compound; method; result
Pnma CaSnO3(100) on P-4m2 CdZnTe2(100) [zincblende (110)]; r2SCAN+rVV10; "work of separation 0.54 J/m²; shortest distance across 1.87 Å; interface dipole 0.43 eV"
TaNi2 on In2AsP(001); r²SCAN; interface energy 1.01 J/m²